Relaxed structures from a DFT study of an Al vacancy near the interface of Al2O3 on Al0.25Ga0.75N(0001)

They can include metastable forms and reference structures, such as a clean host or a free molecule. Learned potentials proposed many of the starting structures, and made any amorphous part.

A periodic cell (Al70Ga56H4N75O79, net moment 1 μB), relaxed in r2SCAN:
284
Lattice="11.4785 0 0 -0.4415 11.47 0 -0.3357 -0.4538 23.5157" pbc="T T T"
N 3.506 0.897 0.008
N 5.597 3.19 0.044
N 2.545 4.008 0.118
N 10.963 4.809 0.106
N 7.866 5.506 0.089
N 0.812 10.105 0.057
N 0.364 1.691 0.189
N 8.739 2.402 0.168
N 4.73 6.303 0.199
N 6.933 8.602 0.198
N 6.548 0.17 0.32
N 1.748 7.091 0.275
N 10.048 7.861 0.344
N 3.958 9.341 0.263
N 9.119 10.934 0.328
Al 5.188 1.464 0.722
Ga 2.19 2.188 0.707
Ga 10.491 3.022 0.744
Ga 7.371 3.728 0.696
Ga 4.332 4.479 0.758
Ga 1.23 5.26 0.792
Ga 9.594 6.01 0.815
Ga 6.553 6.771 0.786
Al 3.498 7.579 0.837
Ga 0.367 8.362 0.843
Ga 2.573 10.635 0.751
Ga 10.962 11.348 0.797
Al 8.292 0.724 0.888
Ga 8.674 9.106 0.909
Al 5.676 9.843 0.864
N 5.18 1.39 2.666
N 2.151 2.166 2.685
N 10.518 2.966 2.704
N 7.403 3.725 2.693
N 4.319 4.487 2.719
N 1.239 5.297 2.748
N 6.527 6.8 2.745
N 3.399 7.553 2.726
N 2.553 10.667 2.716
N 10.946 11.369 2.745
N 8.24 0.677 2.771
N 9.616 6.012 2.771
N 0.395 8.303 2.787
N 8.722 9.091 2.831
N 5.663 9.889 2.751
Al 6.501 0.175 3.345
Al 3.446 0.936 3.312
Ga 0.367 1.693 3.345
Ga 5.641 3.191 3.313
Ga 2.549 3.971 3.326
Ga 4.754 6.277 3.344
Ga 3.871 9.356 3.331
Ga 8.738 2.471 3.351
Ga 10.952 4.741 3.374
Ga 7.836 5.501 3.358
Al 1.68 7.036 3.357
Ga 10.071 7.804 3.379
Ga 6.948 8.579 3.416
Ga 0.806 10.11 3.377
Ga 9.166 10.889 3.399
N 3.409 0.899 5.217
N 6.514 0.148 5.254
N 0.305 1.699 5.312
N 8.775 2.457 5.315
N 5.645 3.203 5.271
N 2.539 3.962 5.279
N 10.916 4.685 5.337
N 7.808 5.535 5.316
N 4.793 6.297 5.303
N 1.651 7.011 5.252
N 10.029 7.825 5.337
N 3.834 9.365 5.285
N 0.821 10.107 5.324
N 6.975 8.554 5.38
N 9.172 10.823 5.363
Ga 8.276 0.663 5.924
Ga 5.172 1.419 5.89
Ga 2.098 2.176 5.928
Al 10.496 2.937 5.939
Ga 7.41 3.721 5.912
Ga 4.313 4.488 5.88
Ga 1.214 5.23 5.934
Ga 9.603 6.01 5.919
Al 6.522 6.788 5.911
Ga 3.411 7.552 5.886
Ga 0.349 8.303 5.923
Al 8.728 9.066 5.933
Ga 5.604 9.845 5.936
Al 2.552 10.638 5.862
Ga -0.08 -0.108 5.956
N 2.577 10.637 7.725
N 5.172 1.428 7.828
N 4.26 4.471 7.822
N 6.52 6.787 7.805
N 3.392 7.576 7.83
N 8.737 9.068 7.839
N 8.272 0.671 7.895
N 2.043 2.202 7.892
N 10.479 2.868 7.855
N 7.437 3.685 7.866
N 1.228 5.177 7.901
N 9.612 5.995 7.869
N 0.357 8.283 7.875
N 5.517 9.83 7.941
N -0.039 -0.106 7.952
Ga 5.624 3.212 8.434
Ga 4.727 6.284 8.391
Ga 6.941 8.589 8.44
Al 3.722 9.347 8.411
Ga 6.471 0.171 8.496
Ga 3.406 0.909 8.538
Al 0.331 1.664 8.502
Al 8.728 2.426 8.458
Al 2.558 3.933 8.461
Ga 10.894 4.688 8.497
Ga 7.833 5.502 8.471
Ga 1.657 6.979 8.525
Ga 10.075 7.774 8.499
Ga 0.905 10.063 8.479
Ga 9.19 10.851 8.473
N 2.954 9.18 10.197
N 4.721 6.297 10.307
N 1.618 9.511 10.294
N 3.412 0.953 10.419
N 8.744 2.446 10.353
N 5.617 3.27 10.36
N 2.633 3.938 10.361
N 7.807 5.537 10.425
N 6.952 8.672 10.392
N 9.204 10.843 10.432
N 6.459 0.212 10.479
N 0.276 1.673 10.465
N 10.818 4.649 10.477
N 1.621 6.798 10.491
N 10.124 7.76 10.457
Al 4.359 4.539 10.946
Ga 1.185 5.04 10.924
Ga 5.06 1.532 11.038
Ga 2.13 2.158 11.001
Al 10.409 2.92 11.049
Ga 7.375 3.718 10.957
Ga 6.45 6.815 10.953
Ga 8.805 9.051 11.014
Ga 8.269 0.707 11.06
Ga 3.345 7.435 11.071
Al 5.875 9.982 11.11
Ga 11.259 -0.01 11.209
Ga 9.538 5.997 11.194
Ga 0.433 8.133 11.193
H 8.333 0.55 12.595
O 4.776 4.734 12.647
O -0.159 10.41 12.613
O 6.502 7.273 12.712
O 5.178 9.775 12.661
O 7.303 3.313 12.777
O 1.123 4.838 12.758
O 8.991 8.836 12.834
O 4.692 2.028 12.914
O 1.835 2.276 12.904
O 10.373 2.877 12.87
O 3.771 7.29 12.852
O 8.967 6.053 13.018
O 0.196 7.715 13.055
O 2.594 11.206 13.411
Al 0.545 3.364 13.64
Al 8.035 7.532 13.565
Al 5.607 3.427 13.686
Al 5.19 8.105 13.721
Al 3.192 1.538 13.776
Al 8.72 2.824 13.78
Al 0.841 6.235 13.813
Al 4.206 10.626 13.878
Al 3.998 5.735 13.978
Al 10.453 8.902 14.011
Al 0.929 10.866 13.964
O 8.628 1.247 14.643
O 0.385 0.661 14.697
O -0.405 5.346 14.658
O 2.36 6.097 14.718
O 6.925 8.507 14.733
Al 9.316 5.67 14.835
O 5.345 0.431 14.863
O 4.341 4.12 14.905
O 4.24 9.233 14.892
O 5.075 6.747 14.962
O 9.583 7.568 15.011
O 0.615 9.493 15.041
O 9.431 10.164 15.036
O 6.635 2.885 15.127
O 9.003 3.917 15.076
Al 10.144 0.423 15.219
Al 6.94 1.076 15.444
O 0.818 3.274 15.375
O 2.832 1.228 15.483
O 7.51 5.839 15.467
Al 7.966 9.506 15.802
Al 6.484 7.201 16.035
Al 1.002 1.672 16.245
Al 7.502 4.116 16.217
Al -0.098 4.701 16.336
O 7.176 10.96 16.335
Al 4.399 0.917 16.479
Al 2.305 6.385 16.46
Al 4.013 9.06 16.608
O 10.6 1.277 16.651
Al 4.414 4.08 16.651
O 2.482 8.138 16.707
Al 0.941 9.091 16.758
O 9.678 5.683 16.862
O 0.689 6.154 16.915
Al 9.62 7.456 16.986
O 7.959 8.157 16.973
O 6.133 1.321 17.07
O 5.295 7.958 17.243
O 3.952 2.508 17.281
O 6.011 4.556 17.323
O 10.762 8.811 17.287
O 3.926 10.712 17.309
O 3.278 5.256 17.393
O -0.232 3.525 17.619
O 8.523 3.606 17.666
Al 9.805 2.352 17.818
Al 7.2 0.269 17.895
O 1.594 1.281 17.918
O 1.553 9.813 18.33
O 8.628 1.035 18.453
Al 9.109 5.126 18.566
Al 3.396 2.33 18.935
O 9.762 7.173 18.89
Al 5.072 7.601 18.966
Al 10.28 9.206 18.991
Al 1.531 -0.062 19.066
Al 5.943 4.593 19.145
O 5.933 10.723 19.084
O 3.747 8.766 19.247
O 8.691 10.013 19.231
Al 4.116 10.609 19.22
O -0.616 10.919 19.182
Al 0.298 3.376 19.334
O 2.142 3.614 19.265
Al 2.921 5.277 19.281
O 4.67 5.948 19.402
O 1.682 6.602 19.383
Al 9.877 0.402 19.542
O 3.454 0.573 19.487
O 10.614 2.042 19.453
Al 1.95 8.406 19.528
O 4.877 3.228 19.636
O 10.633 4.86 19.606
O 7.596 5.114 19.617
Al -0.178 6.605 19.725
Al 7.118 9.611 19.735
O 6.51 8.017 19.817
O 0.139 8.47 19.977
O 1.61 -0.325 20.998
O 0.555 3.516 21.234
O 3.039 5.075 21.204
O 4.014 10.548 21.195
O 9.291 0.542 21.266
O 6.736 1.977 21.25
O 3.421 2.225 21.427
O 2.07 8.618 21.35
Al 3.203 0.395 21.532
Al 5.27 2.867 21.473
O 8.947 3.765 21.505
O 5.837 4.71 21.455
Al 7.629 5.063 21.549
O 10.852 6.334 21.499
O 7.228 9.693 21.508
O 8.035 6.862 21.626
O 4.835 7.591 21.611
O 10.024 9.219 21.633
Al 0.485 9.541 21.616
Al 2.246 3.571 21.746
Al 10.607 4.488 21.679
Al 8.354 2.045 21.787
Al 4.488 5.839 21.836
Al 6.636 8.006 21.768
Al 3.685 8.948 21.914
Al 9.641 7.486 22.033
Al 8.747 10.414 22.019
H 0.021 1.221 22.682
H 6.247 -0.305 22.81
H 1.372 6.657 22.77

A periodic cell (Al70Ga56H4N75O79, charge -3), relaxed in r2SCAN:
284
Lattice="11.4785 0 0 -0.4415 11.47 0 -0.3357 -0.4538 23.5157" pbc="T T T"
N 3.529 0.886 0.017
N 5.61 3.169 0.032
N 10.99 4.782 0.041
N 8.756 2.387 0.14
N 2.56 3.991 0.091
N 7.883 5.482 0.061
N 0.828 10.089 0.057
N 0.388 1.672 0.176
N 4.755 6.288 0.189
N 6.959 8.584 0.181
N 6.566 0.157 0.305
N 1.772 7.078 0.252
N 10.081 7.83 0.287
N 3.986 9.33 0.256
N 9.142 10.915 0.301
Al 5.206 1.451 0.727
Ga 2.21 2.18 0.706
Ga 10.513 3.01 0.712
Ga 7.384 3.709 0.678
Ga 4.345 4.463 0.743
Ga 1.245 5.245 0.76
Ga 9.625 5.983 0.767
Ga 6.577 6.752 0.769
Al 3.523 7.567 0.823
Ga 0.386 8.343 0.827
Ga 2.595 10.62 0.751
Ga 10.98 11.335 0.79
Al 8.315 0.709 0.863
Ga 8.711 9.077 0.871
Al 5.703 9.828 0.856
N 8.261 0.671 2.738
N 5.192 1.383 2.662
N 2.176 2.159 2.681
N 10.54 2.963 2.671
N 7.417 3.716 2.671
N 4.335 4.48 2.705
N 1.26 5.294 2.719
N 9.639 6.005 2.726
N 6.549 6.79 2.716
N 3.421 7.552 2.706
N 5.687 9.886 2.737
N 2.574 10.663 2.706
N 10.97 11.365 2.732
N 0.416 8.3 2.764
N 8.754 9.08 2.786
Al 6.525 0.177 3.335
Al 3.462 0.923 3.333
Ga 0.387 1.693 3.342
Ga 8.76 2.465 3.331
Ga 5.657 3.184 3.313
Ga 2.564 3.967 3.327
Ga 7.861 5.496 3.338
Ga 4.776 6.277 3.332
Al 1.703 7.035 3.343
Ga 3.889 9.356 3.339
Ga 10.971 4.74 3.355
Ga 10.094 7.795 3.366
Ga 6.982 8.57 3.391
Ga 0.832 10.105 3.388
Ga 9.184 10.879 3.377
N 6.535 0.176 5.226
N 3.418 0.883 5.245
N 1.676 7.022 5.224
N 0.329 1.717 5.295
N 8.799 2.465 5.279
N 5.657 3.198 5.265
N 2.551 3.963 5.276
N 10.934 4.7 5.304
N 7.829 5.54 5.284
N 4.815 6.309 5.277
N 10.05 7.83 5.308
N 7.014 8.55 5.33
N 3.852 9.378 5.278
N 0.849 10.113 5.324
N 9.184 10.824 5.318
Ga -0.075 -0.101 5.948
Ga 8.304 0.67 5.919
Ga 5.181 1.411 5.92
Al 10.513 2.956 5.927
Ga 7.435 3.728 5.895
Ga 4.332 4.505 5.866
Ga 1.226 5.256 5.927
Ga 9.62 6.021 5.919
Al 6.547 6.8 5.901
Ga 3.432 7.566 5.899
Ga 0.368 8.308 5.934
Al 8.754 9.075 5.934
Ga 5.651 9.853 5.901
Al 2.569 10.62 5.95
Ga 2.118 2.174 5.959
N 10.485 2.911 7.822
N 7.454 3.703 7.83
N 4.277 4.498 7.787
N 9.623 6.008 7.85
N 6.548 6.805 7.779
N 3.42 7.593 7.818
N 8.774 9.09 7.819
N 5.61 9.859 7.817
N 2.59 10.591 7.84
N -0.053 -0.066 7.872
N 8.304 0.701 7.864
N 5.16 1.424 7.869
N 2.069 2.212 7.94
N 1.236 5.226 7.877
N 0.365 8.281 7.854
Ga 5.641 3.244 8.39
Al 2.568 4.003 8.422
Ga 4.76 6.315 8.413
Ga 6.525 0.153 8.48
Al 0.297 1.669 8.485
Al 8.742 2.448 8.458
Ga 10.911 4.719 8.512
Ga 7.849 5.523 8.476
Ga 1.687 7.039 8.541
Ga 10.087 7.788 8.531
Ga 6.975 8.618 8.463
Al 3.879 9.331 8.51
Ga 9.221 10.874 8.518
Ga 3.4 0.859 8.625
Ga 0.823 10.064 8.585
N 8.736 2.473 10.338
N 5.648 3.323 10.299
N 2.618 4.09 10.304
N 4.784 6.249 10.303
N 4.047 9.203 10.285
N 6.496 0.162 10.434
N 0.223 1.685 10.396
N 7.821 5.542 10.419
N 6.996 8.692 10.387
N 0.68 9.971 10.426
N 10.857 4.685 10.477
N 1.686 6.999 10.511
N 10.069 7.721 10.464
N 9.201 10.899 10.458
N 3.417 1.118 10.581
Ga 1.954 2.376 10.767
Ga 5.285 1.567 10.89
Al 4.374 4.562 10.922
Ga 6.487 6.871 10.938
Al 10.414 2.924 11.037
Ga 7.399 3.749 10.959
Ga 1.195 5.208 10.989
Ga 3.504 7.591 11.026
Ga 8.791 9.097 10.997
Al 5.566 9.857 10.993
Ga 8.29 0.672 11.065
Ga 9.535 6.015 11.197
Ga 0.374 8.284 11.176
Ga -0.449 11.226 11.177
Al 3.28 1.151 12.482
H 8.283 0.733 12.609
O 4.699 4.674 12.638
O 1.891 2.191 12.714
O 6.581 7.308 12.716
O 4.863 1.894 12.768
O 7.271 3.369 12.785
O 1.062 4.762 12.801
O 3.846 7.292 12.835
O 9.059 8.944 12.83
O 5.311 9.859 12.768
O 10.342 2.892 12.853
O 8.996 6.109 13.041
O -0.207 10.624 12.989
O 0.224 7.778 13.068
O 2.604 11.176 13.416
Al 8.126 7.646 13.556
Al 8.7 2.845 13.748
Al 0.593 3.027 13.675
Al 5.528 3.38 13.666
Al 5.246 8.146 13.694
Al 0.814 6.231 13.79
Al 4.225 10.631 13.921
Al 3.994 5.774 13.966
Al 10.565 9.161 13.954
Al 1.431 -0.218 14.339
O 0.192 1.15 14.535
O 8.55 1.329 14.739
O 2.339 6.159 14.734
O -0.41 5.518 14.789
Al 9.307 5.728 14.844
O 6.945 8.532 14.752
O 4.33 4.159 14.896
O 5.103 6.77 14.945
O 4.22 9.219 14.909
O 5.178 0.478 14.954
O 8.98 3.961 15.044
O 9.525 7.653 15.043
O 6.558 2.893 15.135
O 9.413 10.268 15.088
Al 10.097 0.529 15.171
O 0.591 9.714 15.183
O 0.937 3.375 15.401
Al 6.8 1.112 15.493
O 7.513 5.85 15.581
Al 7.962 9.561 15.806
O 2.303 0.645 15.882
Al 6.485 7.235 16.02
Al 7.468 4.115 16.187
Al -0.074 4.704 16.343
O 7.041 10.964 16.314
Al 0.881 1.815 16.427
Al 4.165 0.796 16.47
Al 2.269 6.377 16.484
Al 4.372 4.032 16.621
Al 3.988 9.004 16.6
O 10.618 1.121 16.747
O 2.42 8.143 16.78
Al 0.953 9.235 16.824
O 9.691 5.71 16.929
Al 9.593 7.5 16.975
O 7.946 8.241 17.028
O 5.982 1.322 17.135
O 0.743 6.012 17.143
O 3.727 2.453 17.168
O 5.972 4.457 17.324
O 5.277 7.927 17.255
O 10.804 8.791 17.347
O 3.921 10.626 17.343
O 3.327 5.284 17.389
O -0.224 3.373 17.521
O 8.514 3.577 17.625
Al 9.723 2.282 17.805
Al 7.083 0.253 17.879
O 8.547 0.971 18.42
O 1.442 1.57 18.399
O 1.579 9.891 18.42
Al 9.115 5.072 18.551
Al 3.307 2.321 18.906
O 9.773 7.207 18.952
Al 5.081 7.576 18.97
Al 10.289 9.161 19.042
Al 5.933 4.541 19.115
O 5.916 10.678 19.102
Al 1.514 -0.033 19.214
Al 0.389 3.138 19.237
Al 4.101 10.577 19.211
O 2.179 3.71 19.287
Al 2.945 5.313 19.264
O 3.764 8.735 19.305
O 8.704 9.998 19.256
O -0.621 10.909 19.253
O 4.697 5.925 19.43
O 1.741 6.631 19.437
Al 9.818 0.357 19.514
O 3.466 0.553 19.471
O 10.457 2.043 19.453
O 10.674 4.783 19.536
O 4.853 3.182 19.59
O 7.594 5.066 19.595
Al -0.13 6.544 19.636
Al 1.966 8.417 19.554
Al 7.124 9.574 19.706
O 6.529 7.977 19.81
O 0.178 8.461 20.003
O 1.621 -0.316 21.072
O 6.738 1.959 21.227
O 0.568 3.372 21.188
O 3.047 5.077 21.232
O 4.029 10.549 21.209
O 9.269 0.507 21.255
O 3.434 2.207 21.422
Al 5.265 2.84 21.434
O 5.842 4.667 21.44
O 10.888 6.268 21.433
O 2.093 8.63 21.38
O 8.954 3.736 21.473
Al 7.638 5.027 21.522
O 7.234 9.661 21.489
Al 3.232 0.386 21.56
Al 10.641 4.418 21.563
O 8.053 6.823 21.605
O 4.861 7.573 21.617
O 10.035 9.184 21.618
Al 0.499 9.518 21.628
Al 2.252 3.557 21.704
Al 8.362 2.02 21.756
Al 4.509 5.818 21.823
Al 6.661 7.976 21.752
Al 3.717 8.938 21.908
Al 9.682 7.428 21.965
Al 8.755 10.377 21.993
H 0.062 1.205 22.669
H 1.399 6.643 22.747
H 6.25 -0.314 22.795

A periodic cell (Al70Ga56H4N75O79, charge +2, net moment 1 μB), relaxed in r2SCAN:
284
Lattice="11.4785 0 0 -0.4415 11.47 0 -0.3357 -0.4538 23.5157" pbc="T T T"
N 3.503 0.887 0.038
N 5.59 3.175 0.033
N 2.532 4 0.133
N 10.964 4.794 0.145
N 7.859 5.488 0.072
N 0.816 10.096 0.075
N 0.364 1.686 0.209
N 8.734 2.392 0.152
N 4.727 6.288 0.208
N 6.937 8.591 0.21
N 6.545 0.161 0.336
N 1.747 7.084 0.296
N 10.057 7.845 0.321
N 3.965 9.329 0.295
N 9.131 10.933 0.315
Al 5.184 1.458 0.743
Ga 2.186 2.181 0.739
Ga 7.36 3.716 0.695
Ga 10.481 3.004 0.767
Ga 4.328 4.465 0.768
Ga 1.233 5.26 0.828
Ga 9.581 6.009 0.822
Ga 6.552 6.759 0.792
Ga 2.574 10.624 0.783
Ga 10.966 11.343 0.814
Al 8.294 0.716 0.885
Al 3.498 7.571 0.864
Ga 0.363 8.358 0.861
Ga 8.688 9.1 0.898
Al 5.681 9.835 0.891
N 5.164 1.4 2.684
N 2.143 2.176 2.715
N 10.505 2.977 2.72
N 7.391 3.731 2.694
N 4.308 4.495 2.73
N 6.518 6.803 2.749
N 2.544 10.675 2.746
N 8.237 0.688 2.766
N 1.232 5.314 2.778
N 9.604 6.027 2.778
N 3.391 7.566 2.757
N 0.385 8.318 2.806
N 8.724 9.102 2.822
N 5.656 9.897 2.778
N 10.94 11.38 2.761
Al 6.499 0.195 3.346
Al 3.433 0.941 3.347
Ga 5.629 3.201 3.323
Ga 2.539 3.984 3.349
Ga 0.354 1.706 3.364
Ga 8.724 2.48 3.36
Ga 10.938 4.756 3.385
Ga 7.824 5.507 3.365
Ga 4.748 6.286 3.355
Al 1.668 7.057 3.384
Ga 10.062 7.819 3.395
Ga 6.954 8.583 3.41
Ga 3.86 9.374 3.365
Ga 0.795 10.125 3.407
Ga 9.156 10.901 3.403
N 6.507 0.196 5.249
N 3.38 0.91 5.268
N 0.286 1.735 5.329
N 8.758 2.489 5.324
N 5.623 3.225 5.283
N 2.52 3.995 5.307
N 7.789 5.558 5.324
N 4.778 6.326 5.321
N 1.632 7.058 5.29
N 3.816 9.408 5.341
N 10.902 4.723 5.352
N 10.016 7.857 5.357
N 6.979 8.573 5.371
N 0.794 10.144 5.365
N 9.149 10.855 5.365
Ga 8.264 0.699 5.937
Ga 5.154 1.441 5.901
Ga 2.074 2.209 5.946
Al 10.475 2.976 5.946
Ga 7.389 3.746 5.916
Ga 4.3 4.514 5.887
Ga 1.194 5.272 5.946
Ga 9.58 6.042 5.923
Al 6.512 6.82 5.915
Ga 3.403 7.581 5.891
Al 8.718 9.105 5.947
Ga 5.633 9.888 5.896
Al 2.509 10.66 5.934
Ga 11.359 -0.063 5.971
Ga 0.32 8.351 5.957
N 5.129 1.449 7.846
N 4.242 4.51 7.834
N 6.5 6.832 7.816
N 8.251 0.727 7.912
N 2.018 2.253 7.92
N 10.454 2.935 7.863
N 7.4 3.718 7.874
N 1.21 5.265 7.936
N 9.576 6.039 7.875
N 3.392 7.63 7.865
N 0.309 8.356 7.939
N 8.728 9.127 7.859
N 5.571 9.896 7.866
N 2.501 10.62 7.868
N -0.104 -0.024 7.954
Al 3.831 9.388 8.292
Ga 5.593 3.234 8.435
Ga 4.72 6.312 8.388
Ga 6.941 8.637 8.448
Ga 6.463 0.22 8.51
Al 0.291 1.728 8.519
Al 8.706 2.48 8.467
Al 2.534 3.997 8.459
Ga 10.864 4.746 8.492
Ga 7.801 5.532 8.468
Ga 1.64 7.084 8.5
Ga 10.014 7.808 8.525
Ga 9.151 10.915 8.533
Ga 3.364 0.951 8.551
Ga 0.738 10.138 8.572
N 4.719 6.301 10.316
N 3.951 9.506 10.289
N 8.722 2.514 10.361
N 5.57 3.271 10.371
N 2.592 4.052 10.362
N 7.752 5.549 10.425
N 6.937 8.714 10.401
N 6.417 0.237 10.493
N 3.35 1.006 10.453
N 0.239 1.738 10.468
N 10.818 4.733 10.479
N 1.617 7.106 10.508
N 9.992 7.747 10.487
N 9.128 10.933 10.516
O 0.39 10.031 10.559
Ga 7.332 3.739 10.95
Ga 1.163 5.222 10.871
Ga 6.454 6.873 10.943
N 3.053 10.029 10.929
Ga 2.051 2.258 10.991
Al 10.4 2.98 11.039
Al 4.343 4.542 10.954
Ga 8.744 9.126 11.04
Ga 8.21 0.762 11.069
Ga 5.04 1.534 11.057
Al 5.735 9.967 11.084
Ga 11.28 0.007 11.23
Ga 9.466 6.004 11.186
Ga 3.378 7.31 11.155
Ga 0.221 8.246 11.207
H 8.231 0.747 12.605
O 4.727 4.776 12.659
O 1.13 5.075 12.706
O 6.507 7.339 12.705
O 7.253 3.383 12.785
O 5.297 9.886 12.779
O 1.787 2.459 12.883
O 10.362 2.993 12.869
O 3.782 7.387 12.895
O 9.066 8.931 12.887
O 4.642 2.047 12.953
O 8.947 6.117 13.037
O 0.201 7.948 13.133
O 3.054 -0.191 13.436
O -0.075 -0.043 13.404
Al 8.048 7.611 13.53
Al 0.513 3.618 13.606
Al 8.695 2.862 13.728
Al 5.575 3.451 13.683
Al 3.081 1.636 13.759
Al 0.836 6.401 13.836
Al 5.237 8.18 13.763
Al 4.219 10.694 13.925
Al 3.989 5.774 14.007
Al 10.426 8.93 14.207
Al 1.054 11.126 14.296
O 8.588 1.259 14.603
O -0.411 5.395 14.605
O 2.355 6.179 14.732
Al 10.126 0.361 14.815
Al 9.285 5.684 14.831
O 6.953 8.477 14.761
O 4.302 4.117 14.903
O 4.256 9.289 14.941
O 5.217 0.534 15.001
O 9.001 3.922 15.048
O 5.088 6.769 14.965
O 6.607 2.877 15.126
O 9.605 7.555 15.086
O 0.597 9.684 15.177
O 9.392 10.147 15.156
O 2.065 1.081 15.254
O 0.919 3.451 15.309
Al 6.945 1.102 15.444
O 7.511 5.802 15.545
Al 7.927 9.485 15.867
Al 6.493 7.173 16.061
O 10.813 1.253 16.186
Al 7.502 4.072 16.216
Al -0.097 4.75 16.306
O 7.011 10.904 16.252
Al 0.982 2.024 16.46
Al 2.32 6.38 16.491
Al 4.416 4.018 16.642
Al 4.036 9.033 16.648
Al 4.668 0.834 16.699
O 2.488 8.141 16.731
Al 0.963 9.117 16.845
O 9.709 5.636 16.888
O 0.695 6.162 16.924
O 7.955 8.137 17.021
O 3.856 2.363 17.118
Al 9.624 7.427 17.058
O 6.284 1.375 17.172
O 6.009 4.443 17.333
O 5.304 7.923 17.265
O 10.789 8.781 17.316
O 3.279 5.192 17.373
O 4.005 10.679 17.387
O -0.075 3.35 17.46
Al 9.89 2.21 17.604
O 8.606 3.478 17.589
Al 7.289 0.17 17.87
O 1.635 1.365 18.067
O 8.839 0.837 18.155
O 1.608 9.817 18.377
Al 9.108 4.974 18.541
Al 3.282 2.265 18.863
O 9.784 7.208 18.925
Al 5.09 7.57 18.994
Al 10.307 9.159 19.035
Al 1.577 -0.084 19.135
O 6.002 10.71 19.109
O 2.118 3.622 19.225
Al 5.918 4.537 19.16
O 8.721 9.991 19.247
O -0.571 10.892 19.173
O 10.599 2.011 19.309
Al 0.3 3.336 19.311
Al 2.94 5.243 19.291
O 3.783 8.748 19.282
Al 4.175 10.578 19.32
O 10.699 4.822 19.421
O 4.675 5.916 19.379
O 1.719 6.584 19.372
Al 9.911 0.36 19.501
O 3.498 0.538 19.49
O 4.791 3.182 19.554
O 7.61 5.023 19.573
Al 1.986 8.38 19.571
Al -0.157 6.56 19.687
O 6.532 7.978 19.83
Al 7.16 9.559 19.757
O 0.186 8.438 20.001
O 1.632 -0.342 21.026
O 9.281 0.535 21.206
O 6.738 1.999 21.19
O 0.536 3.474 21.211
O 3.044 5.035 21.205
O 4.041 10.534 21.238
O 3.404 2.203 21.44
Al 5.239 2.835 21.443
O 5.827 4.673 21.392
O 10.828 6.245 21.445
O 2.099 8.6 21.384
O 8.978 3.744 21.48
Al 7.634 5.028 21.535
O 7.253 9.66 21.521
Al 3.213 0.38 21.589
O 8.037 6.822 21.613
O 4.846 7.561 21.618
O 10.041 9.193 21.616
Al 0.506 9.514 21.645
Al 8.347 2.031 21.776
Al 2.232 3.547 21.768
Al 10.622 4.439 21.764
Al 6.648 7.976 21.791
Al 4.487 5.809 21.851
Al 9.653 7.445 22.003
Al 3.71 8.923 21.957
Al 8.769 10.405 22.006
H 0.028 1.218 22.703
H 6.233 -0.323 22.826
H 1.383 6.648 22.79
